DFT results

## amorphous In-Ga-Zn oxide (In:Ga:Zn = 1:3:6), O atom (neighbours Zn at 1.93 Å (which has 3 O), Zn at 1.95 Å (4 O), Zn at 2.00 Å (4 O), Zn at 2.00 Å (5 O); 2.51 Å from the defect) at interstitial H (charge 0; as H on metal; nearest metals Zn at 1.7 Å, Zn at 1.7 Å, Ga at 2.8 Å, Zn at 2.8 Å and Zn at 3.1 Å)
HSE06 on r2SCAN geometries results
remark: a learned potential made the glass; the structure isn't a minimum in HSE06; this form is never the stable one in HSE06
net s spin on the atom (in its PAW sphere): 0.004 electrons
net p spin on the atom (in its PAW sphere): 0.095 electrons

## amorphous In-Ga-Zn oxide (In:Ga:Zn = 3:1:1), In atom (neighbours O at 2.07, 2.07, 2.16, 2.19 and 2.37 Å; nearest metal In at 3.32 Å; 2.62 Å from the defect) at an O vacancy (charge +1; the missing O was bonded to 4 In; nearest metals In at 2.1 Å, In at 2.2 Å, In at 2.6 Å, In at 2.6 Å and In at 3.7 Å)
DFT (r2SCAN) results
remark: a learned potential made the glass; the structure isn't a minimum in HSE06; it may ionize in a larger cell; this form is never the stable one in HSE06
net s spin on the atom (in its PAW sphere): 0.004 electrons
net p spin on the atom (in its PAW sphere): 0.000 electrons
net d spin on the atom (in its PAW sphere): 0.001 electrons

## amorphous Ga2O3, Ga atom (neighbours O at 1.82, 1.88, 1.89 and 1.92 Å; nearest metal Ga at 3.15 Å; 4.19 Å from the defect) at an O vacancy (charge +1; the missing O was bonded to 3 Ga; nearest metals Ga at 1.8 Å, Ga at 1.8 Å, Ga at 2.8 Å, Ga at 3.1 Å and Ga at 3.6 Å)
LAK on r2SCAN geometries results
remark: a learned potential made the glass; this form is never the stable one in HSE06
net s spin on the atom (in its PAW sphere): 0.003 electrons
net p spin on the atom (in its PAW sphere): 0.003 electrons
net d spin on the atom (in its PAW sphere): 0.001 electrons

## amorphous In-Ga-Zn oxide (In:Ga:Zn = 1:2:1), O atom (neighbours Ga at 1.86 Å (which has 4 O), Ga at 1.92 Å (4 O), Zn at 2.15 Å (4 O), In at 2.39 Å (5 O); 3.26 Å from the defect) at an O vacancy (charge +1; the missing O was bonded to 1 In, 1 Ga and 1 Zn; nearest metals Ga at 1.9 Å, Zn at 2.0 Å, In at 2.6 Å, In at 3.1 Å and Ga at 3.4 Å)
HSE06 on r2SCAN geometries results
remark: a learned potential made the glass; this form is never the stable one in HSE06
net s spin on the atom (in its PAW sphere): 0.008 electrons
net p spin on the atom (in its PAW sphere): 0.043 electrons

## amorphous In-Zn-O with In:Zn = 1:3, Zn atom (neighbours O at 1.97, 2.02, 2.03 and 2.03 Å; nearest metal Zn at 2.69 Å; 5.11 Å from the defect) at an O vacancy (charge +1; the missing O was bonded to 1 In and 3 Zn; nearest metals Zn at 1.9 Å, Zn at 2.0 Å, Zn at 2.1 Å, In at 2.2 Å and Zn at 3.1 Å)
HSE06 on r2SCAN geometries results
remark: a learned potential made the glass; it may ionize in a larger cell; this form is never the stable one in HSE06
net s spin on the atom (in its PAW sphere): 0.002 electrons
net p spin on the atom (in its PAW sphere): 0.002 electrons
net d spin on the atom (in its PAW sphere): 0.001 electrons

## amorphous InGaZnO4 of low density (5.53 g/cm³), In atom (neighbours O at 2.04, 2.15, 2.17, 2.21 and 2.26 Å; nearest metal In at 3.07 Å; 4.82 Å from the defect) at an O vacancy (charge +1; the missing O was bonded to 1 In and 2 Ga; nearest metals Ga at 1.7 Å, In at 1.8 Å, Ga at 2.5 Å, Zn at 3.4 Å and In at 3.4 Å)
HSE06 on r2SCAN geometries results
remark: a learned potential made the glass; this form is never the stable one in HSE06
net s spin on the atom (in its PAW sphere): 0.004 electrons
net p spin on the atom (in its PAW sphere): 0.003 electrons
net d spin on the atom (in its PAW sphere): 0.001 electrons

## amorphous Ga-Zn-O with Ga:Zn = 1:5, Zn atom (neighbours O at 1.97, 1.99, 2.02, 2.13 and 2.25 Å; nearest metal Zn at 2.94 Å; 4.89 Å from the defect) at interstitial H (charge 0; as H on metal; nearest metals Zn at 1.7 Å, Zn at 1.8 Å, Zn at 3.0 Å, Zn at 3.1 Å and Zn at 3.3 Å)
HSE06 on r2SCAN geometries results
remark: a learned potential made the glass; this form is never the stable one in HSE06
net s spin on the atom (in its PAW sphere): -0.002 electrons
net p spin on the atom (in its PAW sphere): 0.000 electrons
net d spin on the atom (in its PAW sphere): 0.007 electrons

## amorphous Ga-Zn oxide (Ga:Zn = 1:1), O atom (neighbours Ga at 1.82 Å (which has 4 O), Ga at 1.83 Å (3 O), Zn at 2.19 Å (4 O); 1.87 Å from the defect) at an O vacancy holding one H (charge 0; as H on metal; the missing O was bonded to 1 Ga and 2 Zn; nearest metals Zn at 1.5 Å, Zn at 2.1 Å, Ga at 2.7 Å, Ga at 3.0 Å and Ga at 3.4 Å)
HSE06 on r2SCAN geometries results
remark: a learned potential made the glass; this form is never the stable one in HSE06
net s spin on the atom (in its PAW sphere): 0.005 electrons
net p spin on the atom (in its PAW sphere): 0.061 electrons